Computed values

Compound  Space group  System  Method  Remark  Result
thortveitite-type In2Si2O7  -  zinc substitutional on silicon, 1 in 8  DFT (PBEsol)  -  net spin magnetization integrated over the cell 2 Bohr magnetons; largest local magnetic moment (spin contribution) 0.384 Bohr magnetons
VNi12Sb3  P4/mmm, tetragonal  aluminum substitutional on nickel (site 5 of 5), 4.17% Al  N12  -  density of states within about 0.4 eV of the Fermi energy 0.821 states/eV per atom
Au5Ga2SnPb  Cm, monoclinic  -  DFT (r2SCAN)  -  ρ_calc 12.89 g/cm³; average nearest-neighbor distance ⟨dNN⟩ 2.668 Å; cell parameter a 13.46 Å; b-axis lattice constant 3.931 Å; cell length c 9.656 Å; angle between the a and c axes of the conventional cell 133.0 deg
WRu3 (100) surface  I4/mmm, tetragonal  9.5 Å film  DFT (PBEsol)  -  density of states within about 0.2 eV of the Fermi energy 1.068 states/eV per atom
RuIr5  Cmmm  (100) surface, 5.7 Å film  hybrid DFT (HSE06)  doubtful: it includes the strain energy of another functional's geometry  surface energy γ 3.48 J/m2
MgTl2SiSe4  I-42m, tetragonal  -  AM05  -  single-crystal elastic constant C33 73.79 GPa; single-crystal elastic constant C44 8.86 GPa; Poisson's ratio from the Hill-averaged bulk and shear moduli 0.312; polycrystalline longitudinal sound velocity 2.645 km/s; isotropic aggregate VS 1.381 km/s; elastic Debye temperature θD 153.6 K
TiW6  R-3  (11-20) surface, 17.6 Å film  MS-PBEl  -  workfunction 4.44 eV
Ra2YOsO6  Fm-3m  S substituting for O, 1 in 18  r2SCAN+D3(BJ)  not the ground state  ΔE_sub 3.36 eV